MgPdGa, (10-10) film, about 8 Å thick (on the ordered crystal's own axes), with In for the outermost Ga / DFT (PBEsol) / average nearest-neighbor distance ⟨d_NN⟩ 2.620 Å / thickness between the outermost atoms 7.216 Å / nearest-neighbor distance between a substituted site and the rest of the film 2.724 Å
VCoSi in R-3m, neutral native vanadium interstitial, supercell size: 24 atoms, reference: pure elements / DFT (r2SCAN) / formation energy E_f -0.65 eV